Compound & Space group & Case & Theory & Remark & Result \\
\hline
Ga₂Cu₄ZrSc & P6̄m2, No. 187 & - & GGA-PBEsol & - & atomic volume 14.8 Å³ per atom \\
GaCuBr₄ & I4̄, No. 82 & point defect Sn_Ga, 20% Sn substitution & HSE & - & a-axis lattice constant 6.137 Å; lattice constant c 10.72 Å; average distance from the dopant site to its 4 nearest neighbors 2.655 Å \\
YCuAl & P31m & Pb substituting for Al, 1 in 9 & HSE & - & average DOS within approximately ±0.4 eV of the Fermi level 0.428 states/eV per atom \\
ZnMgSr & P6̄m2, No. 187 & - & HISS & - & average DOS within approximately ±0.4 eV of the Fermi level 0.623 states/eV per atom \\
Ru₃Ta & C2/m, No. 12 & neutral point defect V_Ta, 32-atom host supercell, Ta-rich regime & HSE & doubtful: it includes the strain energy of another functional's geometry & E_f 5.31 eV \\
Mg2VI6 & P-1 & Br substituting for I (next to 3 Mg), 1 in 24 & rVV10 & - & ΔE_sub -0.50 eV \\
Fe₄Nb₂Zr₂AsP₃ & Pm, No. 6 & - & HSE03 & doubtful: it includes the strain energy of another functional's geometry & mixing enthalpy with respect to Pmn21 ZrNbFe₂P₂ and Pmn21 ZrNbFe₂As₂ 7.386 meV per atom \\
WSeTe & Pmmn, No. 59 & point defect P_Se, substitution level 1/8 & SCAN+rVV10 & doubtful: it includes the strain energy of another functional's geometry & ΔE_sub 1.14 eV \\
HfIn₂Se₃ & P2₁/m, No. 11 & sheet, thickness 1 layer & HSE & - & calculated Eg^dir 1.106 eV \\
indium monotelluride & R3̄m, No. 166 & sheet, thickness 1 layer & r²SCAN+D4+SOC & - & electron affinity 3.78 eV \\
Ni₆Sc₂B & Fm3̄m, No. 225 & point defect Al_B, substitution level 1/4 & HSE & doubtful: the average over energy may be far from the value at the Fermi level itself, and can even change the other way & average DOS within approximately ±0.4 eV of the Fermi level 0.410 states/eV per atom \\
PbHfSr₂O₆ & P2₁/c, No. 14 & (010) slab, 5.9 Å thick film & HISS & doubtful: it includes the strain energy of another functional's geometry & surface energy 1.10 J m-2 \\
CrLiRbO₄ & P6₃, No. 173 & - & GGA-PBEsol & - & calculated widest band gap in the vicinity of the Fermi level 2.950 eV; calculated E_gap (HOMO-LUMO) 2.950 eV \\
AlAsSiS & P3m1, No. 156 & sheet, thickness 1 layer & r²SCAN+D3(BJ) & doubtful & electron affinity 3.91 eV \\
GaAlZnSe₄ & Imma, No. 74 & - & HSE & - & calculated bandgap energy 1.51 eV \\
Al₂Ni & I4/mmm, No. 139 & (100) slab, 8.0 Å thick film & GGA-PBEsol & - & surface energy 1.70 J m-2 \\